DFT results

compound, space group, system, functional, density of states within about 0.4 eV of the Fermi energy [states/eV per atom], near-EF spin polarization [%], maximum spin magnetic moment on a single atom [μB]
Pb4Fe3O8I, "P4/mmm, No. 123", P = 3 GPa, AM05, 0.430, -50.04, 3.597